| crystal | space group | theory | remark | formation energy per atom [eV atom⁻¹] |
|---|---|---|---|---|
| LaAu₂Si₂ | I4/mmm | RPBE | doubtful: it includes the strain energy of another functional's geometry | -0.63 |
| KLaRu₂O₆ | P4/mmm | PBE | doubtful: it includes the strain energy of another functional's geometry | -1.74 |
| La₆Fe₆As₁₂P₅ | Fmm2 | PBE | - | -0.62 |
| In₂GaSbN₄ | Cm | PET-OMat-S (machine-learned potential) | - | 0.16 |